Calculated properties

* Tl2ZrS3 (space group P21/m, monoclinic): r2SCAN+rVV10 effective mass of electrons along the crystallographic b axis 0.48 mₑ, effective mass of electrons at an angle of 10° to [10−1] 2.5 mₑ, effective mass of electrons at an angle of 25° to [101] 29 mₑ
* NaBiPaS4 (space group Imma): r2SCAN+rVV10 effective mass of electrons along the crystallographic b axis 5.0 mₑ, m_e*[001] 5.0 mₑ, effective electron mass in the a direction 12 mₑ